Calculations on the gas-phase conversion of WH3(O)F to WH4(O) via protonolysis by H2 with release of HF with PBE0-D3(BJ)//ωB97X-D3(BJ) (remark: the same calculation in ωB97M-V missed its lab check on transition metals' reaction enthalpies) yield a ΔH_rxn at 298 K of 181.2 kJ mol⁻¹.
Calculations on the gas-phase conversion of HfFI3 to HfF2I2 via protonolysis by HF with release of HI with PW6B95-D3(BJ)//ωB97X-D3(BJ) (remark: the same calculation in ωB97M-V missed its lab check on transition metals' reaction enthalpies) yield a ΔH_rxn at 298 K of -34.1 kJ mol⁻¹.
Calculations on the gas-phase conversion of Mo(OH)Cl4 to Mo(OH)2Cl3 via protonolysis by H2O with release of HCl with CCSD(T)//ωB97X-D3(BJ) (remark: the same calculation in ωB97M-V missed its lab check on transition metals' reaction enthalpies) yield a ΔH_rxn at 298 K of -4.1 kJ mol⁻¹.
With PW6B95-D3(BJ)//ωB97X-D3(BJ), we obtain for the gas-phase silylation Co(acac)2 + SiHCl3 → Co(SiCl3)(acac) + Hacac (Hacac: acetylacetone (enol), acac: acetylacetonate) (remark: not checked against measurements) a ΔH_rxn at 298 K of 149.1 kJ mol⁻¹.
With PW6B95-D3(BJ)//ωB97X-D3(BJ) (ωB97X-V for some structures), we obtain for the gas-phase reaction MoO2(acac)2 + cyclo[NHSiH2NHSiH2] → MoO(cyclo[NSiH2NHSiH2])(acac)2(OH) (second reactant: a molecular model of a silazane ring of two Si; surface modeled: silicon nitride; acac: acetylacetonate) (remark: not checked against measurements; a structure keeps a stray imaginary mode) a ΔH_rxn at 298 K of 14.4 kJ mol⁻¹.
Calculations on the gas-phase protolysis SiH(N(CH3)2)3 + HBr → SiHBr(N(CH3)2)2 + HN(CH3)2 with PW6B95-D3(BJ)//ωB97X-D3(BJ) yield a ΔH_rxn at 298 K of -41.2 kJ mol⁻¹.
With PW6B95-D3(BJ)//ωB97X-D3(BJ), we obtain for the gas-phase silylation MoH2Cp2 + SiHCl3 → MoH(SiCl3)Cp2 + H2 (remark: not checked against measurements) a ΔH_rxn at 298 K of -84.0 kJ mol⁻¹.
Calculations on the gas-phase ligand exchange HfHCl3 + BH3 → HfH2Cl2 + BH2Cl with CCSD(T)//ωB97X-D3(BJ) (remark: not checked against measurements) yield a ΔH_rxn at 298 K of 116.3 kJ mol⁻¹.
Calculations on the gas-phase conversion of SiCl2(NH2)2 to SiCl(NH2)3 via protonolysis by NH3 with release of HCl with ωB97M-V//ωB97X-D3(BJ) yield a ΔH_rxn at 298 K of 32.1 kJ mol⁻¹, a Gibbs free energy of reaction at 100 °C and 1 bar of 33.4 kJ mol⁻¹, a Gibbs free energy of reaction at 200 °C and 1 bar of 33.4 kJ mol⁻¹, a Gibbs free energy of reaction at 300 °C and 1 bar of 33.3 kJ mol⁻¹ and a Gibbs free energy of reaction at 400 °C and 1 bar of 33.0 kJ mol⁻¹.
Calculations on the gas-phase protolysis WHCp2F + HF → WCp2F2 + H2 with ωB97M-V//ωB97X-D3(BJ) (remark: this method missed its lab check on transition metals' reaction enthalpies) yield a ΔH_rxn at 298 K of -31.3 kJ mol⁻¹, a Gibbs free energy of reaction at 100 °C and 1 bar of -19.6 kJ mol⁻¹, a Gibbs free energy of reaction at 200 °C and 1 bar of -16.7 kJ mol⁻¹, a Gibbs free energy of reaction at 300 °C and 1 bar of -14.0 kJ mol⁻¹ and a Gibbs free energy of reaction at 400 °C and 1 bar of -11.5 kJ mol⁻¹.
With PW6B95-D3(BJ)//ωB97X-D3(BJ), we obtain for the gas-phase ligand exchange WO2Cl2 + Al(N(CH3)2)3 → WO2(N(CH3)2)Cl + Al(N(CH3)2)2Cl (remark: not checked against measurements) a ΔH_rxn at 298 K of -72.5 kJ mol⁻¹.
Calculations on the oxidative addition Ir(CH2CHCH2)(CO)2(g) + HI(g) → IrH(CH2CHCH2)I(CO)2(g) with PBE0-D3(BJ)//ωB97X-D3(BJ) (remark: the same calculation in ωB97M-V missed its lab check on transition metals' reaction enthalpies; the path may end in a higher isomer of the product) yield a ΔH_rxn at 298 K of -113.2 kJ mol⁻¹.
Calculations on the gas-phase conversion of GaF3 to Ga(SiCl3)F2 via silylation by SiHCl3 with release of HF with r²SCAN-D4//ωB97X-D3(BJ) (remark: not checked against measurements) yield a ΔH_rxn at 298 K of 48.1 kJ mol⁻¹.
Calculations on the gas-phase ligand exchange Rh(C2H5)Cl2 + Zn(C2H5)2 → Rh(C2H5)2Cl + Zn(C2H5)Cl with PW6B95-D3(BJ)//ωB97X-D3(BJ) (remark: not checked against measurements; a ground state's spin is unsure) yield a ΔH_rxn at 298 K of -138.6 kJ mol⁻¹.
With PBE0-D3(BJ)//ωB97X-D3(BJ), we obtain for the oxidative addition reaction Rh(Me-amd)(CO)(g) + HBr(g) → RhH(Me-amd)Br(CO)(g) (Me-amd: N,N'-dimethylacetamidinate) (remark: the same calculation in ωB97M-V missed its lab check on transition metals' reaction enthalpies) a ΔH_rxn at 298 K of -163.1 kJ mol⁻¹.
Calculations on the metathesis reaction RuCl4 + AlH(CH3)2 → RuHCl3 + Al(CH3)2Cl in the gas phase with CCSD(T)//ωB97X-D3(BJ) (remark: not checked against measurements; a ground state's spin is unsure) yield a ΔH_rxn at 298 K of -164.8 kJ mol⁻¹.